DFT results

[HSE06 on r2SCAN geometries] amorphous indium zinc oxide with an atomic In:Zn ratio of 5:1, Zn atom (bonded to 5 O; 3.21 Å from the defect) at an O vacancy holding two H (charge 0; as two H on metals; the missing O was bonded to 2 In and 1 Zn; nearest metals Zn at 1.9 Å, In at 2.2 Å, In at 2.4 Å, Zn at 3.2 Å and In at 3.4 Å) (remark: such values missed their lab check; a learned potential made the glass; the structure isn't a minimum in HSE06): quadrupole coupling C_Q of ⁶⁷Zn = -11.5 MHz
[r²SCAN] amorphous indium zinc oxide with an atomic In:Zn ratio of 1:2, Zn atom (bonded to 4 O; 1.64 Å from the defect) at an O vacancy (charge +2; the missing O was bonded to 1 In and 3 Zn; nearest metals Zn at 1.6 Å, Zn at 2.2 Å, Zn at 2.2 Å, In at 3.2 Å and In at 3.3 Å) (remark: such values missed their lab check; a learned potential made the glass; includes a lasting rearrangement of the glass): quadrupole coupling C_Q of ⁶⁷Zn = 23.2 MHz, field-gradient asymmetry η = 0.35
[LAK on r2SCAN geometries] amorphous gallium zinc oxide with an atomic Ga:Zn ratio of 5:1, Zn atom (bonded to 4 O; to 6 O without the defect; 2.51 Å from the defect) at an O vacancy (charge +2; the missing O was bonded to 2 Ga and 2 Zn; nearest metals Ga at 2.2 Å, Ga at 2.4 Å, Zn at 2.5 Å, Zn at 2.8 Å and Ga at 3.4 Å) (remark: such values missed their lab check; a learned potential made the glass): quadrupole coupling C_Q of ⁶⁷Zn = -29.4 MHz
[r²SCAN] non-crystalline In–Ga–Zn oxide with [In]:[Ga]:[Zn] = 1:3:6, Zn atom (bonded to 4 O at 1.96 to 2.02 Å), defect-free, quenched sample 6 (remark: such values missed their lab check; a learned potential made the glass): quadrupole coupling C_Q of ⁶⁷Zn = 22.9 MHz, field-gradient asymmetry η = 0.48
[r²SCAN] non-crystalline In–Ga–Zn oxide with [In]:[Ga]:[Zn] = 5:1:3, Zn atom (neighbours O at 1.90, 1.94, 1.99 and 2.04 Å; nearest metal Zn at 3.08 Å; 2.09 Å from the defect) at an O vacancy (charge +2; the missing O was bonded to 3 In and 1 Zn; nearest metals Zn at 2.1 Å, In at 2.5 Å, In at 2.6 Å, In at 2.8 Å and Zn at 3.1 Å) (remark: such values missed their lab check; a learned potential made the glass; includes a lasting rearrangement of the glass): quadrupole coupling C_Q of ⁶⁷Zn = -20.6 MHz, field-gradient asymmetry η = 0.35
[HSE06 on r2SCAN geometries] non-crystalline In–Ga–Zn oxide with [In]:[Ga]:[Zn] = 1:1:2, Zn atom (bonded to 3 O and 1 H; to 4 O without the defect; 1.68 Å from the defect) at an O vacancy holding two H (charge 0; as two H on metals; the missing O was bonded to 1 In, 1 Ga and 2 Zn; nearest metals In at 2.1 Å, Zn at 2.1 Å, Zn at 2.1 Å, Ga at 2.5 Å and Zn at 3.4 Å) (remark: such values missed their lab check; a learned potential made the glass): quadrupole coupling C_Q of ⁶⁷Zn = 8.3 MHz
[LAK on r2SCAN geometries] amorphous In-Zn oxide (In:Zn = 1:5), Zn atom (bonded to 4 O; 3.84 Å from the defect) (the lower in coupling of 2 such) at interstitial H (charge -1; as a hydroxyl; nearest metals Zn at 2.0 Å, Zn at 2.3 Å, Zn at 2.5 Å, Zn at 2.5 Å and Zn at 2.8 Å) (remark: such values missed their lab check; a learned potential made the glass; it may ionize in a larger cell; metals trap two of the electrons, and in HSE06 such forms are almost never as stable as charge +1): quadrupole coupling C_Q of ⁶⁷Zn = 14.0 MHz
[r²SCAN] amorphous Ga-Zn oxide (Ga:Zn = 1:2), Zn atom (bonded to 3 O and 1 H; to 3 O without the defect; 1.79 Å from the defect) at interstitial H (charge -1; as H on metal; nearest metals Zn at 1.7 Å, Zn at 1.8 Å, Zn at 1.9 Å, Zn at 2.6 Å and Zn at 3.3 Å) (remark: such values missed their lab check; a learned potential made the glass; usually not the lowest form at this charge): quadrupole coupling C_Q of ⁶⁷Zn = 22.0 MHz, field-gradient asymmetry η = 0.49
[LAK on r2SCAN geometries] non-crystalline In–Ga–Zn oxide with [In]:[Ga]:[Zn] = 2:1:1, Zn atom (bonded to 4 O; 3.51 Å from the defect) at an O vacancy holding one H (charge -1; as H on metal; the missing O was bonded to 1 In and 2 Ga; nearest metals Ga at 1.9 Å, Ga at 2.0 Å, In at 2.3 Å, In at 3.0 Å and Zn at 3.5 Å) (remark: such values missed their lab check; a learned potential made the glass; it may ionize in a larger cell; metals trap two of the electrons, and in HSE06 such forms are almost never as stable as charge +1; the sign means little, as η is near 1): quadrupole coupling C_Q of ⁶⁷Zn = 22.7 MHz
[r²SCAN] amorphous gallium zinc oxide with an atomic Ga:Zn ratio of 2:1, Zn atom (bonded to 4 O at 1.94 to 2.10 Å), defect-free, quenched sample 6 (remark: such values missed their lab check; a learned potential made the glass): quadrupole coupling C_Q of ⁶⁷Zn = 20.8 MHz, field-gradient asymmetry η = 0.82
[r²SCAN] non-crystalline In–Ga–Zn oxide with [In]:[Ga]:[Zn] = 5:1:6, Zn atom (bonded to 3 O and 1 H; to 4 O without the defect; 1.76 Å from the defect) at an O vacancy holding two H (charge 0; as two H on metals; the missing O was bonded to 1 In and 2 Zn; nearest metals Zn at 1.9 Å, In at 2.1 Å, Zn at 2.1 Å, Zn at 2.8 Å and Zn at 3.0 Å) (remark: such values missed their lab check; a learned potential made the glass; includes a lasting rearrangement of the glass): quadrupole coupling C_Q of ⁶⁷Zn = -39.4 MHz, field-gradient asymmetry η = 0.10
[r²SCAN] non-crystalline In–Ga–Zn oxide with [In]:[Ga]:[Zn] = 1:2:1, Zn atom (bonded to 4 O; 3.69 Å from the defect) at interstitial H (charge -1; as H on metal; nearest metals Ga at 1.6 Å, Ga at 2.7 Å, Ga at 2.9 Å, Zn at 3.2 Å and Zn at 3.4 Å) (remark: such values missed their lab check; a learned potential made the glass; usually not the lowest form at this charge): quadrupole coupling C_Q of ⁶⁷Zn = 11.9 MHz, field-gradient asymmetry η = 0.78
[HSE06 on r2SCAN geometries] non-crystalline In–Ga–Zn oxide with [In]:[Ga]:[Zn] = 2:1:3, Zn atom (bonded to 4 O; 3.96 Å from the defect) at interstitial H (charge +1; as a hydroxyl; nearest metals In at 2.7 Å, In at 2.8 Å, Zn at 2.8 Å, Zn at 2.8 Å and Ga at 3.1 Å) (remark: such values missed their lab check; a learned potential made the glass; includes a lasting rearrangement of the glass): quadrupole coupling C_Q of ⁶⁷Zn = 17.4 MHz
[LAK on r2SCAN geometries] amorphous Ga-Zn oxide (Ga:Zn = 1:5), Zn atom (bonded to 3 O; to 4 O without the defect; 2.77 Å from the defect) at an O vacancy holding one H (charge +1; as H on metal; the missing O was bonded to 5 Zn; nearest metals Zn at 2.1 Å, Zn at 2.1 Å, Zn at 2.4 Å, Zn at 2.4 Å and Zn at 2.8 Å) (remark: such values missed their lab check; a learned potential made the glass): quadrupole coupling C_Q of ⁶⁷Zn = 52.2 MHz
[HSE06 on r2SCAN geometries] amorphous indium zinc oxide with an atomic In:Zn ratio of 2:1, Zn atom (bonded to 4 O at 1.91 to 2.22 Å), defect-free, quenched sample 3 (remark: such values missed their lab check; a learned potential made the glass): quadrupole coupling C_Q of ⁶⁷Zn = 31.7 MHz
[r²SCAN] amorphous indium zinc oxide with an atomic In:Zn ratio of 1:3, Zn atom (bonded to 4 O; 2.94 Å from the defect) at an O vacancy (charge +2; the missing O was bonded to 4 Zn; nearest metals Zn at 1.9 Å, Zn at 2.1 Å, Zn at 2.4 Å, Zn at 2.9 Å and Zn at 2.9 Å) (remark: such values missed their lab check; a learned potential made the glass; the sign means little, as η is near 1): quadrupole coupling C_Q of ⁶⁷Zn = 19.6 MHz, field-gradient asymmetry η = 0.93